Simulation summary

Within DFT-r2SCAN, CuHf2F11 (C2/c) is found to have an electron band mass of 5.10 m_0.
Within DFT-r2SCAN, FeNi3 (Cmmm, orthorhombic) is found to have a magnetisation μ0M of 1.38 T and a spin polarization at the Fermi level of -66 %. Measurements on FeNi3 (Pm-3m) find a saturation magnetisation of 1.265 T (300 K).